DFT results

Calculations on Zn4CdS5 in I-4 (temperature: 300) with Boltzmann equation in r2SCAN yield a r2SCAN BTE lattice thermal conductivity at 300 K, averaged over x, y and z of 14.13 W/(m K), a minimum over directions of the r2SCAN lattice thermal conductivity (LTC) at 300 K of 13.41 W/(m K), a lattice thermal conductivity anisotropy κ_max/κ_min at 300 K (r2SCAN) of 1.08, a mean phonon Γ/ω (r2SCAN, 300 K) of 1.5 % and a relative coherence contribution to the lattice thermal conductivity at 300 K (BTE, r2SCAN) of 1.04 %.

With HSE06 hybrid DFT, we obtain for Zn2SiTe4 in I-42m a calculated band gap of 2.0 eV.

Calculations on Cu7Ag in Fm-3m with r2SCAN meta-GGA yield a reflectance at 555 nm of 67 % and a ΔR between polarizations at 555 nm of 0 points.

Calculations on SnHgAg2Te3S in Cm with G0W0 from r2SCAN, with spin-orbit coupling where it matters, at 300 K yield a conduction-band density of states mass from G₀W₀ of 0.10 m_e.

With r2SCAN's bands fitted to HSE06's (with spin-orbit coupling), we obtain for Mg2SnGeAs4 in I-4 a bandgap of the input band structure (HSE06 with SOC) of 1.35 eV.

With HSE06 hybrid DFT, we obtain for beta-TiAl2O5 in Cmcm a heat of formation of -3.2 eV per atom. When it is measured, the formation enthalpy is -2607 kJ/mol, or -3.3775 eV/atom (298 K).

With Meep, on r2SCAN+rVV10 with the gap of HSE06, we obtain for AlIn2As3 in Imm2 a wire-grid polarisation extinction ratio for 193 nm light of 19.8 dB and a 193 nm transmittance as a wire-grid polarizer of 35 %.

With r2SCAN meta-GGA, we obtain for WLu6O12 in R-3 a volume of 13 Å3/atom.